Simulation summary

| formula | space group | case | method | remark | result |
|---|---|---|---|---|---|
| quartz (SiO$_2$) | P3$_2$21, No. 154 | pair made of B at the Si position and an O-site vacancy, charge 0, spin 1/2, about C1 symmetry, nucleus: O with 2 Si at 1.61 to 1.62 Å, 1.62 Å from the atom with the most spin, the lower in isotropic coupling's size of 2 such | HSE | - | isotropic hyperfine interaction with the oxygen-17 nucleus -91.5 MHz; ¹⁷O dipolar hyperfine coupling T (A∥ = a$_{iso}$ + 2T) -7.24 MHz; e²qQ/h for ¹⁷O -5.50 MHz; quadrupolar asymmetry parameter η$_Q$ 0.19; spin density integrated over the atom's Voronoi cell 0.053 electrons; s-projected spin magnetization within the atom's PAW sphere 0.010 electrons |
| InGaZnO$_4$ in the amorphous state | - | In atom (with a share of the trapped electrons; neighbours O at 2.13, 2.19, 2.38 and 2.61 Å; nearest metal Zn at 2.94 Å; 2.87 Å from the defect) at interstitial H (charge -1; as a hydroxyl; nearest metals Ga at 2.4 Å, Ga at 2.6 Å, Zn at 2.9 Å, In at 2.9 Å and Zn at 3.0 Å) | r²SCAN | not checked against measurements; a learned potential made the glass; it may ionize in a larger cell; metals trap two of the electrons, and in HSE06 such forms are almost never as stable as charge +1; includes a lasting rearrangement of the glass; without the cell's charged background, about 0.2 eV higher per unit of positive charge; with the core hole its sign may differ | In 1s binding energy shift without final-state effects, relative to the In average in the defect-free film 0.31 eV; initial-state ΔBE(In 1s) vs. the same atom without the defect 0.05 eV |
| reaction Ru(EtCp)(dmpd)(g) + 4 CH3CH(CH3)OH(g) → Ru(s) + 4 CH3C(CH3)O(g) + 7 C2H4(g) | - | dmpd: 2,4-dimethylpentadienyl | r2SCAN+rVV10//rev-vdW-DF2 | this method missed its lab check, putting depositions too far uphill | ΔE$_{elec}$ of reaction 5.95 eV; reaction free energy at 200 °C with each gas at 1 bar 0.11 eV; reaction free energy at 300 °C with each gas at 1 bar -0.97 eV; reaction free energy at 400 °C with each gas at 1 bar -2.03 eV |
| bcc Mo(100) roughened by 0.5 monolayer of its own atoms on random lattice sites | - | 2-sample average, 159 Å² lateral cell | r2SCAN + Boltzmann transport | this method missed its lab check; the bare face reconstructs in this cell | diffuse scattering fraction 1 - p (0 for specular scattering) 0.813; slope of film resistivity versus inverse thickness per surface, thick-film limit 10.41 μΩ cm nm |
| 4H-SiC | P6$_3$mc, No. 186 | pair made of B at the Si position and the H interstitial, 4H polytype, charge 0, C3v symmetry, local vibrational mode: the highest of 3, mainly a stretch of C-H | r²SCAN | the neighbours' giving way would lower it by roughly 1% | 1D anharmonic fundamental frequency along this mode 2979 cm^-1; anharmonic first-overtone frequency 5895 cm^-1; anharmonically corrected fundamental band position after H-to-D exchange 2187 cm^-1; anharmonic H/D frequency ratio 1.362; percentage change in wavenumber from harmonic to anharmonic -2.8 % |
| clean C54-TiSi$_2$(001) | - | Si atom (bonded to N and 3 C; one of 2 alike) of intact adsorbed SiMe3(NHSiMe3), at a coverage of 0.64/nm² | r2SCAN ΔSCF on r2SCAN+rVV10 geometries | not checked against measurements; the thin slab distorts; the surface is metastable, as it has a lower form; a bond of the surface opens; the hole is probably overscreened in this small cell | core-level Si 2p3/2 binding-energy shift (relative to Si bonded to N and 3 C in gaseous SiMe3(NHSiMe3), after adding the adsorbate-free surface's work function) -0.43 eV; final-state (screening) part of the Si 2p3/2 shift (relative to Si bonded to N and 3 C in gaseous SiMe3(NHSiMe3), after adding the adsorbate-free surface's work function) -1.37 eV |
| SiF adsorbed on the Ir (111) facet | - | - | r2SCAN+rVV10//rev-vdW-DF2 | the same calculation in rev-vdW-DF2 missed its lab check | reaction energy to form it from the gases HF, SiH$_4$ and H$_2$ -3.64 eV |
| the reaction Al(CH3)F* → Al(CH3)* + F* on W(110) | - | - | RPBE//rev-vdW-DF2 | this method puts whole depositions too far uphill | reaction energy with each species adsorbed separately 0.24 eV |
| perovskite SrHfO3 with 2 interstitial H and 1 Sr vacancy in 8 formula units | - | lowest arrangement found, stress-free, space group Pm, pseudocubic axes a ≤ b ≤ c | r2SCAN+rVV10 | not checked against measurements; includes local shifts around the defects | average Hf polar off-centering along a 0.047 Å; polar displacement parallel to b averaged over hafnium sites 0.000 Å; mean Hf polar displacement along the c axis 0.010 Å; ionic polarization P$_{ion}$ (nominal charges) 6.3 μC/cm² |
| SiBCN (amorphous, 8 at% H, model formula Si$_{28}$B$_{24}$N$_{54}$C$_8$H$_{10}$) | - | reaction B-C + NH3 → B-NH2 + H-C of one molecule with one B-C bond, at one 1.64 Å bond picked for a low transition state and for a low product, with the attacked B bonded to 1 N and 2 C, and the leaving C to 2 B and 2 Si at angles of 91°, 117° and 121° to the bond | transition-state theory on r2SCAN+rVV10 | not checked against measurements; the glass is a bond-switching model; no tunnelling or back reaction | log10 of the frequency factor in s⁻¹ at 25 °C, zero-point term included 14.7; log10 of the frequency factor in s⁻¹ at 400 °C, zero-point term included 13.8; log10 of the frequency factor in s⁻¹ at 900 °C, zero-point term included 13.5 |
| amorphous HfO$_2$ surface with an OH density of 6.7 nm⁻² | - | reaction O-H* + Hf(NMe2)4 → O-Hf(NMe2)3* + HNMe2 (Hf(NMe2)4 = tetrakis(dimethylamido)hafnium) at a full inhibitor layer of methanesulfonic acid (bound by MeSO3H + OH* → CH3SO3* + H2O; 4.2 per nm²), 1.19 nm² supercell, gas pressure 10 Pa | transition-state theory on ωB97M-V//r2SCAN+rVV10 | not checked against measurements; a surface atom is drawn up, over an unknown barrier; from a constrained structure, not a true saddle; one patch of a glass that a learned potential made; other bonds change too; the top may be a constrained point on the way into the layer; with estimated vibrations | log k$_b$ (base 10, backward reaction, s⁻¹) at 250 °C -3.4 |
| (100) surface of HfF$_4$ | - | reaction Hf* + 4 F* + 4 HCOOH(g) → Hf vacancy + Hf(HCOO)4(g) + 4 HF(g) at a top Hf atom (originally bonded to 6 F), 1.52 nm^2 surface supercell | ωB97M-V//r2SCAN+rVV10 | r2SCAN+rVV10 missed its lab check on which materials etch | ΔE$_{rxn}$ per atom removed (overall reaction) 4.17 eV |
| CH3CH2CH2CH2 adsorbed on Si-terminated CoSi2(111) | - | - | rev-vdW-DF2 | this method missed its lab check | energy of formation from CH$_4$(g) and H$_2$(g) 1.90 eV |
| Si(100)-(2×1), with one H on each dimer atom | - | reaction Mo(MeCp)(CO)2(NO) → MoC8H7NO3* (in which the surface's Si-Si bond parts; Mo(MeCp)(CO)2(NO) = dicarbonyl(methylcyclopentadienyl)(nitrosyl)molybdenum), 1.18 nm² cell, gas at 10 Pa | transition-state theory on optB88-vdW//r2SCAN+rVV10 | r2SCAN+rVV10 missed its lab check on sticking probabilities; a higher saddle may lie on the way; with estimated vibrations | log10 of the rate constant from the adsorbed state in s⁻¹ at 250 °C -11.1 |
| amorphous Al$_2$O$_3$ surface with an OH density of 7.2 nm⁻² | - | reaction Mo(CO)6 → Mo(CO)5* + CO at a full inhibitor layer of trichloro(propyl)silane (bound by Si(nPr)Cl3 + H* → SiC3H7Cl2* + HCl; 2.7 per nm²), less one molecule per cell,, simulation cell cross-section 1.11 nm² | r2SCAN+rVV10 | an unconfirmed saddle; one patch of a glass that a learned potential made; the slab has a lower form | r‡(Mo–O) for the reacting atoms 2.78 Å; r‡(Mo–C) for the reacting atoms 2.90 Å |
| gaseous CoOBr | - | name: bromooxocobalt | ωB97X-D3(BJ) | - | ω_1 (harmonic, 4 modes in ascending order) 88 cm^-1; ω_2 (harmonic, 4 modes in ascending order) 91 cm^-1; ω_3 (harmonic, 4 modes in ascending order) 308 cm^-1; ω_4 (harmonic, 4 modes in ascending order) 885 cm^-1 |